We ran r²SCAN+rVV10 on a-SiCN (atomic ratio Si:C:N = 30:65:5, ρ = 2.896 g/cm³) (remark: a learned potential made the glass) and found that its Young's modulus of elasticity is 309 GPa, its average CN is 3.66, its avg. bond length is 1.754 Å, its formation energy per atom is 0.380 eV atom⁻¹ and its hydrostatic stress (compression positive) is 2.3 GPa.
When a-SnSiWOx (Sn:Si:W = 52:30:18) is calculated with r²SCAN with HSE06's shift (remark: a learned potential made the glass), the calculated Tauc band gap is 3.78 eV and the refractive index (633 nm) is 1.840.